[r2SCAN+rVV10] PH4Br [P4/nmm]: energy above hull = 0.0 meV/atom, cohesive energy = 2.62 eV/atom, density = 2.50 g/cm³; vs expt.: density = 2.292 g/cm³ (288 K, buoyancy)